Calculated properties

L12 ZrPt3 | r2SCAN meta-GGA | volume-normalized absorption cross section of a small nanosphere in water (400–700 nm): 6.5 μm²/μm³ | volume-normalized absorption cross section of a small nanosphere in water (700–1350 nm): 1.3 μm²/μm³
Ru2AuAl3 [Cmmm, no. 65] | r2SCAN meta-GGA | 4d-projected electron count per Ru site in the occupied bands: 7.7 | mean energy of the filled ruthenium 4d states measured from the Fermi level: -2.87 eV | 5d-projected electron count per Au site in the occupied bands: 9.5 | mean energy of the filled gold 5d states measured from the Fermi level: -6.59 eV | 3p-projected electron count per Al site in the occupied bands: 2.1 | mean energy of the filled aluminum 3p states measured from the Fermi level: -4.82 eV
Ca3SnBr8 [R-3m, no. 166], 119Sn Mössbauer spectrum | r2SCAN+rVV10 | Sn IS vs. CaSnO3 or SnO2: 4.27 mm/s | quadrupole splitting ΔEQ of Sn: -0.11 mm/s | main component Vzz of the EFG tensor at Sn: 1.37 ×10²¹ V/m² | EFG asymmetry parameter η at the Sn site: 0.00
YMg5Ag2 [Immm] | r2SCAN meta-GGA (remark: metallic, and in good metals electrons carry most of the heat) | K/μ: 2.16 | P-wave velocity VP: 4.57 km/s | transverse speed of sound: 2.45 km/s | average sound speed v_avg: 2.73 km/s | θ_Debye: 290 K | minimum lattice contribution to the thermal conductivity: 0.67 W/(m·K)
Ca4Ru6O19 [I23, no. 197] | r2SCAN shifted to the HSE06 gap | direct contribution to the absorption coefficient at 589 nm: 13 per μm | ideal solar cell efficiency for a 0.5 μm thick absorber with direct absorption only: 26.9 %
Cs2RbMn2Br7 [I4/mmm] | r2SCAN+U+rVV10 | ΔE to next VB (same spin): 0.00 eV
Li2SrUTe4 [P2/m, no. 10] | r2SCAN+rVV10 shifted to the HSE06 gap | refractive index at 52° from [001] at a wavelength of 589 nm: 2.84 | index of refraction for b-polarized light (589 nm): 3.01 | refractive index at 589 nm for light polarized at 32° to a: 3.12
CoPt6Zn5 [Immm] | r2SCAN meta-GGA | N_3d(EF) of Co in states/(eV·Co atom): 0.54 | N_5d(EF) of Pt in states/(eV·Pt atom): 0.21 | N_3d(EF) of Zn in states/(eV·Zn atom): 0.010
LiAm2O3 [Immm, no. 71] | r2SCAN meta-GGA | volume-normalized absorption cross section of a small nanosphere in water (400–700 nm): 14 μm²/μm³ | volume-normalized absorption cross section of a small nanosphere in water (700–1350 nm): 13 μm²/μm³
MnRhZnGa [F-43m] | r2SCAN meta-GGA | 3d-projected electron count per Mn site in the occupied bands: 5.7 | mean energy of the filled manganese 3d states measured from the Fermi level: -3.30 eV | 4d-projected electron count per Rh site in the occupied bands: 8.6 | mean energy of the filled rhodium 4d states measured from the Fermi level: -2.78 eV | 3d-projected electron count per Zn site in the occupied bands: 9.9 | mean energy of the filled zinc 3d states measured from the Fermi level: -7.71 eV
VP4 [C2/c] | r2SCAN meta-GGA | elastic tensor component C11: 239 GPa | elastic tensor component C12: 66.8 GPa | elastic tensor component C13: 16.0 GPa | elastic tensor component C22: 191 GPa | elastic tensor component C23: 2.5 GPa | elastic tensor component C33: 189 GPa
Mg4HfZn5 [P4/mmm] | r2SCAN meta-GGA | main component Vzz of the EFG tensor at Hf: 13.3 ×10²¹ V/m² | EFG asymmetry parameter η at the Hf site: 0.00 | Hf quadrupolar coupling magnitude: 1087 MHz | maximum hafnium nuclear quadrupole resonance (NQR) frequency: 233 MHz
ScZrPt2 [Amm2, no. 38] | r2SCAN meta-GGA | Zr quadrupolar coupling magnitude: 1.91 MHz | maximum zirconium nuclear quadrupole resonance (NQR) frequency: 0.563 MHz
Gd(CN2)Cl [P21/m, no. 11] | r2SCAN meta-GGA | E_hull: 0.0 meV/atom | crystal binding energy relative to isolated atoms: 5.87 eV per atom | theoretical density: 5.29 g/cm3
Ca5MgTe6 [C2/m, no. 12] | HSE06 hybrid DFT | calculated smallest direct gap: 2.93 eV | calculated band gap with SOC: 2.07 eV | calculated minimum vertical band gap in the presence of SOC: 2.62 eV
GdBiBr6 [C2, no. 5] | r2SCAN+rVV10 | total magnetic moment per atom: 0.9 Bohr magnetons per atom